When PbSn5S6 [C2/m] is calculated with PET-MAD-S 1.6 (machine-learned potential), the lowest optical phonon at the zone centre (negative if imaginary) is -111.8 cm⁻¹.